Calculated properties

Q: What does r2SCAN+rVV10 give for monoclinic LaCuTe$_{2}$ (P2/m)?
A: The theoretical energy band gap is 0.70 eV.

Task: estimate the r2SCAN result for tetragonal Sc$_{5}$Zn$_{2}$Sb (I4/mcm).
Answer: Re(ε) at 633 nm -4.0 and imaginary part of the dielectric function at 633 nm 11

Task: estimate the r2SCAN result for monoclinic CaPd$_{2}$In$_{2}$ (P2$_{1}$/m).
Answer: unscreened Drude plasma energy 4.79 eV, minimum Drude plasma frequency over polarization directions 3.65 eV, energy of the lowest-lying plasmon 11.12 eV, localized surface plasmon resonance quality factor −ε$_{1}$/ε$_{2}$ at 633 nm 0.54, solar absorptance of an opaque sample 38 % and visible light transmittance of a 10 nm film 38 %

Task: estimate the r2SCAN result for orthorhombic ordered W$_{0.5}$Mo$_{0.5}$B (Pmc2$_{1}$).
Answer: electric field gradient V$_{zz}$ at W -2.07 ×10²¹ V/m², tungsten electric field gradient (EFG) asymmetry parameter 0.16, electric field gradient V$_{zz}$ at Mo -1.62 ×10²¹ V/m², molybdenum electric field gradient (EFG) asymmetry parameter 0.23, magnitude of C$_{Q}$(Mo) 0.862 MHz and highest Mo NQR frequency 0.256 MHz